First-principles data

Within MACE-MPA-0 (machine-learned potential), BaHfSe3 [R-3c] is found to have a formation energy of -1.61 eV/atom.
SnAuLa [#186] (+1% biaxial strain in the (0001) plane) was studied in HSE06, where its E(ε) − E(0) equals 2.349 meV per atom and its mean in-plane stress (negative in compression) equals 1.478 GPa.
CuPtRuTa [#47] was studied in HISS, where its electronic DOS in a window of about ±0.2 eV centered on the Fermi energy equals 0.119 states/eV per atom.
Pd2Nb [#63] (on the lattice of NbNi2) was studied in LDA, where its electronic DOS in a window of about ±0.2 eV centered on the Fermi energy equals 0.699 states/eV per atom.
Within rev-vdW-DF2, TiKCsF6 [#149] (remark: doubtful) is found to have a directional harmonic mean hole mass ⟨1/mh*⟩⁻¹ of 4.114 m_0.
WTiNaKN4 [#82] was studied in MACE-MPA-0 (machine-learned potential), where its bulk modulus B equals 42 GPa.
Within PBEsol, Co2TaMg [#123] is found to have an electronic DOS in a window of about ±0.2 eV centered on the Fermi energy of 0.766 states/eV per atom, a Fermi velocity averaged over the Fermi surface of 2.772 10⁵ m/s, a spin polarization P close to the Fermi level of 18.13 % and a maximum local spin moment of 0.313 μB.
Within PET-OMAD-S (machine-learned potential), ZnCd3S3Te [#156] is found to have an atomic volume of 25.4 Å³/atom.
Within vdW-DF-C09, PdSr [#166] is found to have a formation energy of -0.47 eV/atom.
Al5PtRu4 [#123] was studied in r2SCAN+rVV10, where its electronic DOS in a window of about ±0.2 eV centered on the Fermi energy equals 0.588 states/eV per atom.
Within PBEsol, Sr3Ba3P3ICl2 [#8] (-3.6% biaxial strain in the (001) plane) is found to have an atomic volume of 31.8 Å³/atom.
Within HLE17, MgZn3Se4 [Amm2] is found to have a directional harmonic mean hole mass ⟨1/mh*⟩⁻¹ of 0.686 m_0.
Within vdW-DF3-opt1, Mg3BaSe4 [#221] is found to have a shear modulus (VRH average) of 31.17 GPa, an isotropic Young's modulus in the Voigt–Reuss–Hill (VRH) scheme of 78.08 GPa, a Poisson's ratio (Hill) of 0.252, a longitudinal sound velocity vl (polycrystalline) of 4.693 km/s, a transverse acoustic velocity vT in polycrystalline form of 2.701 km/s and a Debye characteristic temperature from elastic data of 303.2 K.
Within r²SCAN, Al4SrS7 [#15] (+1% uniaxial strain along [010]) is found to have an a-axis length of 16.40 Å, a b of 11.00 Å, a lattice parameter c of 6.809 Å, a density of 2.367 g/cm^3, a ⟨dNN⟩ of 2.293 Å and a shortest bond length from Sr to its first coordination sphere of 2.943 Å.
Within mTASK, Zn5MgSe4Te2 [#156] is found to have an electron effective mass of 0.21 m_0.
Within LDA, La2SbTe [#166] is found to have an atomic volume of 32.5 Å³/atom.